Simulation summary

Task: estimate the HSE06 result for the tetragonal BaMgBiH(100) surface [P4/nmm] (t_film = 9.4 Å).
Answer: E_vac − E_VBM 3.56 eV

Q: What does HSE06 give for the monoclinic MnZnF4(010) surface [P21/c] (t_film = 9.6 Å) (remark: not the ground state)?
A: The E_vac − E_VBM is 7.84 eV.

Task: estimate the AM05 result for the monoclinic GaAl3P2Sb2(010) surface [Cm] (t_film = 4.1 Å).
Answer: E_vac − E_VBM 5.23 eV

Q: What does SCAN+rVV10 give for the rhombohedral Ga4AlN2P3(11-20) surface [R3m] (t_film = 7.2 Å)?
A: The E_vac − E_VBM is 5.66 eV.